Computed values

* Ba2Ir in P63/mmc, (10-13) surface: r²SCAN+rVV10 surface energy 0.30 J/m^2
* AgAsO3 in F-43m, (210) surface: DFT (r2SCAN) surface energy 0.79 J/m^2
* (10-13)-oriented hexagonal BaCuGe surface in P6_3/mmc: DFT (r2SCAN) surface energy 0.68 J/m^2
* TiMnSi2 in Pbam, (210) surface: DFT (r2SCAN) surface energy 2.04 J/m^2
* (0001)-oriented rhombohedral Ti3NbO6 surface in R3: DFT (r2SCAN) surface energy 1.35 J/m^2
* (11-20)-oriented rhombohedral Li3Ti3Ta5Ir8Si8 surface in R3m: DFT (r2SCAN) surface energy 2.49 J/m^2
* (110)-oriented tetragonal MgBeTe2 surface in I-42d: r²SCAN+rVV10 surface energy 0.49 J/m^2
* (100)-oriented orthorhombic CaNiSi2 surface in Cmcm, non-spin-polarized: DFT (r2SCAN) surface energy 1.23 J/m^2
* (11-21)-oriented hexagonal LaNiZn surface in P-62m, non-spin-polarized: DFT-PBEsol surface energy 1.10 J/m^2
* (10-1)-oriented monoclinic LaPtAuSn2 surface in P2_1/m: DFT (r2SCAN) (remark: perhaps lowered by a distortion) surface energy 0.96 J/m^2
* Al2(TeO3)3 in P63/m, (10-10) surface: r²SCAN+rVV10 surface energy 0.64 J/m^2
* (221)-oriented monoclinic Sr23ZnZr4O32 surface in Cm: DFT (r2SCAN) surface energy 0.99 J/m^2